First-principles data

- InGa15Te8Se32 in I-4, (110) surface plane: r²SCAN γ_surf 0.2 J/m²
- Ti4SnO10 in P-1: py-sc-fermi, on r²SCAN's energies with HSE06's band edges (remark: or more) log₁₀(incorporated acceptor concentration/cm⁻³) 21.1
- X1-gadolinium oxyorthosilicate: r²SCAN+rVV10 (remark: the magnetic order is undecided) magnetic moment 0.0 μB per atom
- Ni15Ti4O24 in P-3m1: r²SCAN shear modulus μ 78 GPa, Young modulus 208 GPa